Calculated properties

Within rev-vdW-DF2 with HSE06 band edges, the point defect Cr$_{Ga}$ in GaAl$_{3}$P$_{4}$ [P-43m] (atomically ordered alloy, each species in equilibrium with its pure elemental phase) (remark: not checked against measurements) is found to have a defect formation enthalpy with the Fermi energy at midgap of 1.79 eV and a stable charge state q at midgap E$_{F}$ of 0.00 e.
Within rev-vdW-DF2 with HSE06 band edges, the point defect N$_{i}$ in cubic zinc(II) sulfide (μ$_{i}$ = μ$_{i}$(pure element) for every species) (remark: a lower state may be missing; not checked against measurements) is found to have a defect formation enthalpy with the Fermi energy at midgap of 3.67 eV and a stable charge state q at midgap E$_{F}$ of 0.00 e.
The point defect Zr$_{Mg}$ in MgZnO$_{2}$ [Pmc2$_{1}$] (atomically ordered alloy, each species in equilibrium with its pure elemental phase) was studied in rev-vdW-DF2 with HSE06 band edges (remark: an unsure finite-size correction; not checked against measurements), where its defect formation enthalpy with the Fermi energy at midgap equals -2.35 eV and its stable charge state q at midgap E$_{F}$ equals 2 e.
Be on In's site in InAl3As4 [P-43m] (an ordered alloy, with the pure elements as reservoirs) was studied in rev-vdW-DF2 with HSE06 band edges (remark: not checked against measurements), where its defect formation enthalpy with the Fermi energy at midgap equals -0.16 eV and its stable charge state q at midgap E$_{F}$ equals -1 e.
Within r2SCAN with HSE06 band edges, Br on N's site in GaAl7N8 [Cm] (an ordered alloy, on the 4b site with 3 Al + 1 Ga neighbours at a mean 1.90 Å, with the pure elements as reservoirs) (remark: a lower state may be missing; not converged with the cell's size; not checked against measurements) is found to have a defect formation enthalpy with the Fermi energy at midgap of 4.96 eV and a stable charge state q at midgap E$_{F}$ of 2 e.
The point defect Ar$_{i}$ in rhombohedral bismuth triselenide [R-3m] (μ$_{i}$ = μ$_{i}$(pure element) for every species) was studied in r2SCAN+rVV10 with HSE06 band edges (remark: a lower state may be missing; not converged with the cell's size; not checked against measurements), where its defect formation enthalpy with the Fermi energy at midgap equals 2.08 eV and its stable charge state q at midgap E$_{F}$ equals 0.00 e.
Within rev-vdW-DF2 with HSE06 band edges, the point defect F$_{Se}$ in MgZnSe$_{2}$ [P-4m2] (atomically ordered alloy, each species in equilibrium with its pure elemental phase) (remark: not checked against measurements) is found to have a defect formation enthalpy with the Fermi energy at midgap of -2.46 eV and a stable charge state q at midgap E$_{F}$ of 1 e.
Within r2SCAN with HSE06 band edges, Ca on Al's site in luzonite Ga3AlAs4 [P-43m] (an ordered alloy, with the pure elements as reservoirs) (remark: not checked against measurements) is found to have a defect formation enthalpy with the Fermi energy at midgap of 0.66 eV and a stable charge state q at midgap E$_{F}$ of -1 e.
Within DFT-HSE06, Sr on Zn's site in ZnTe [F-43m] (with the pure elements as reservoirs) (remark: not checked against measurements) is found to have a defect formation enthalpy with the Fermi energy at midgap of -0.57 eV, a stable charge state q at midgap E$_{F}$ of 0.00 e, a defect formation energy ΔH$_{D}$,q (q = +2, E$_{F}$ = E$_{V}$) of -0.86 eV and a defect formation energy ΔH$_{D}$,q (q = 0, E$_{F}$ = E$_{V}$) of -0.57 eV.
Within rev-vdW-DF2 with HSE06 band edges, the point defect Pt$_{i}$ in alpha-arsenic(III) selenide (μ$_{i}$ = μ$_{i}$(pure element) for every species) (remark: a lower state may be missing; not checked against measurements) is found to have a defect formation enthalpy with the Fermi energy at midgap of 0.43 eV and a stable charge state q at midgap E$_{F}$ of 0.00 e.
Within DFT-HSE06, the point defect Au$_{i}$ in ZnInGaO$_{4}$ (IGZO) [R3m] (μ$_{i}$ = μ$_{i}$(pure element) for every species) (remark: a lower state may be missing; not checked against measurements) is found to have a defect formation enthalpy with the Fermi energy at midgap of 3.41 eV, a stable charge state q at midgap E$_{F}$ of 1 e and a defect formation energy ΔH$_{D}$,q (q = +1, E$_{F}$ = E$_{V}$) of 1.88 eV.
The point defect W$_{i}$ in BiSbTe$_{3}$ [P2/m] (atomically ordered alloy, each species in equilibrium with its pure elemental phase) was studied in DFT-HSE06 (remark: an unsure finite-size correction; a lower state may be missing; a hybrid suits this metal reservoir poorly; not checked against measurements), where its defect formation enthalpy with the Fermi energy at midgap equals 2.61 eV, its stable charge state q at midgap E$_{F}$ equals 3 e, its defect formation energy ΔH$_{D}$,q (q = +3, E$_{F}$ = E$_{V}$) equals 1.66 eV, its defect formation energy ΔH$_{D}$,q (q = +2, E$_{F}$ = E$_{V}$) equals 2.06 eV and its defect formation energy ΔH$_{D}$,q (q = 0, E$_{F}$ = E$_{V}$) equals 2.97 eV.
Interstitial Au in ScAl7N8 [Cm] (an ordered alloy, in the growth that favours it most, with chemical potentials relative to the elements of 0 eV for Au) was studied in r2SCAN with HSE06 band edges (remark: a lower state may be missing; not checked against measurements), where its defect formation enthalpy with the Fermi energy at midgap equals 5.79 eV.
Within r2SCAN with HSE06 band edges, Ce on Zr's site in ZrSiO4 [I41/amd] (with the pure elements as reservoirs) (remark: not checked against measurements) is found to have a defect formation enthalpy with the Fermi energy at midgap of 0.92 eV and a stable charge state q at midgap E$_{F}$ of 0.00 e.
Within rev-vdW-DF2 with HSE06 band edges, the point defect Ce$_{Zn}$ in Zn$_{4}$SeS$_{3}$ [P-43m] (atomically ordered alloy, each species in equilibrium with its pure elemental phase) (remark: not checked against measurements) is found to have a defect formation enthalpy with the Fermi energy at midgap of -0.81 eV and a stable charge state q at midgap E$_{F}$ of 1 e.
The point defect Ir$_{In}$ in In$_{3}$AlAs$_{4}$ [P-43m] (atomically ordered alloy, each species in equilibrium with its pure elemental phase) was studied in DFT-HSE06 (remark: a hybrid suits this metal reservoir poorly; not checked against measurements), where its defect formation enthalpy with the Fermi energy at midgap equals 2.08 eV, its stable charge state q at midgap E$_{F}$ equals 0.00 e, its defect formation energy ΔH$_{D}$,q (q = +2, E$_{F}$ = E$_{V}$) equals 1.45 eV, its defect formation energy ΔH$_{D}$,q (q = +1, E$_{F}$ = E$_{V}$) equals 1.60 eV, its defect formation energy ΔH$_{D}$,q (q = 0, E$_{F}$ = E$_{V}$) equals 2.08 eV and its defect formation energy ΔH$_{D}$,q (q = -1, E$_{F}$ = E$_{V}$) equals 3.04 eV.
The point defect Pd$_{i}$ in Aurivillius-phase strontium bismuth tantalum oxide [Cmc2$_{1}$] (μ$_{i}$ = μ$_{i}$(pure element) for every species) was studied in DFT-HSE06 (remark: a lower state may be missing; a hybrid suits this metal reservoir poorly; not checked against measurements), where its defect formation enthalpy with the Fermi energy at midgap equals 1.12 eV, its stable charge state q at midgap E$_{F}$ equals 2 e, its defect formation energy ΔH$_{D}$,q (q = +4, E$_{F}$ = E$_{V}$) equals -4.75 eV, its defect formation energy ΔH$_{D}$,q (q = +3, E$_{F}$ = E$_{V}$) equals -3.69 eV, its defect formation energy ΔH$_{D}$,q (q = +2, E$_{F}$ = E$_{V}$) equals -2.64 eV and its defect formation energy ΔH$_{D}$,q (q = +1, E$_{F}$ = E$_{V}$) equals -0.26 eV.
The point defect Be$_{Ga}$ in Ga$_{3}$AlP$_{4}$ [P-43m] (atomically ordered alloy, each species in equilibrium with its pure elemental phase) was studied in rev-vdW-DF2 with HSE06 band edges (remark: not checked against measurements), where its defect formation enthalpy with the Fermi energy at midgap equals 0.03 eV and its stable charge state q at midgap E$_{F}$ equals -1 e.
Within DFT-HSE06, Sr on Hf's site in HfZrO4 [P21] (an ordered alloy, with the pure elements as reservoirs) (remark: a hybrid suits this metal reservoir poorly; not checked against measurements) is found to have a defect formation enthalpy with the Fermi energy at midgap of 4.29 eV, a stable charge state q at midgap E$_{F}$ of -2 e, a defect formation energy ΔH$_{D}$,q (q = 0, E$_{F}$ = E$_{V}$) of 7.58 eV and a defect formation energy ΔH$_{D}$,q (q = -2, E$_{F}$ = E$_{V}$) of 10.03 eV.
The point defect Mo$_{i}$ in Ga$_{7}$AlAs$_{8}$ [F-43m] (atomically ordered alloy, each species in equilibrium with its pure elemental phase) was studied in DFT-HSE06 (remark: a lower state may be missing; a hybrid suits this metal reservoir poorly; not checked against measurements), where its defect formation enthalpy with the Fermi energy at midgap equals 3.31 eV, its stable charge state q at midgap E$_{F}$ equals 1 e, its defect formation energy ΔH$_{D}$,q (q = +2, E$_{F}$ = E$_{V}$) equals 2.21 eV, its defect formation energy ΔH$_{D}$,q (q = +1, E$_{F}$ = E$_{V}$) equals 2.57 eV and its defect formation energy ΔH$_{D}$,q (q = 0, E$_{F}$ = E$_{V}$) equals 3.42 eV.
Within r2SCAN+rVV10 with HSE06 band edges, the point defect Pt$_{i}$ in orthorhombic antimony(III) selenide (μ$_{i}$ = μ$_{i}$(pure element) for every species) (remark: a lower state may be missing; not checked against measurements) is found to have a defect formation enthalpy with the Fermi energy at midgap of 0.67 eV and a stable charge state q at midgap E$_{F}$ of 0.00 e.
The point defect Bi$_{Si}$ in Si$_{2}$CN$_{4}$ (silicon carbodiimide nitride) [Aea2] (μ$_{i}$ = μ$_{i}$(pure element) for every species) was studied in DFT-HSE06 (remark: not checked against measurements), where its defect formation enthalpy with the Fermi energy at midgap equals 5.24 eV, its stable charge state q at midgap E$_{F}$ equals -1 e, its defect formation energy ΔH$_{D}$,q (q = +1, E$_{F}$ = E$_{V}$) equals 5.98 eV, its defect formation energy ΔH$_{D}$,q (q = 0, E$_{F}$ = E$_{V}$) equals 6.77 eV, its defect formation energy ΔH$_{D}$,q (q = -1, E$_{F}$ = E$_{V}$) equals 8.13 eV and its defect formation energy ΔH$_{D}$,q (q = -2, E$_{F}$ = E$_{V}$) equals 13.27 eV.
The point defect Ar$_{i}$ in GaAlSb$_{2}$ [P-4m2] (atomically ordered alloy, each species in equilibrium with its pure elemental phase) was studied in r2SCAN+rVV10 with HSE06 band edges (remark: a lower state may be missing; not checked against measurements), where its defect formation enthalpy with the Fermi energy at midgap equals 3.07 eV and its stable charge state q at midgap E$_{F}$ equals 0.00 e.
Interstitial Ta in MgZn7Se8 [F-43m] (an ordered alloy, with the pure elements as reservoirs) was studied in DFT-HSE06 (remark: a lower state may be missing; a hybrid suits this metal reservoir poorly; not checked against measurements), where its defect formation enthalpy with the Fermi energy at midgap equals 3.31 eV, its stable charge state q at midgap E$_{F}$ equals 2 e, its defect formation energy ΔH$_{D}$,q (q = +3, E$_{F}$ = E$_{V}$) equals 0.37 eV, its defect formation energy ΔH$_{D}$,q (q = +2, E$_{F}$ = E$_{V}$) equals 0.81 eV and its defect formation energy ΔH$_{D}$,q (q = +1, E$_{F}$ = E$_{V}$) equals 2.90 eV.
Interstitial Pd in Al7BN8 [Cm] (an ordered alloy, with the pure elements as reservoirs) was studied in rev-vdW-DF2 with HSE06 band edges (remark: a lower state may be missing; not checked against measurements), where its defect formation enthalpy with the Fermi energy at midgap equals 3.40 eV and its stable charge state q at midgap E$_{F}$ equals 0.00 e.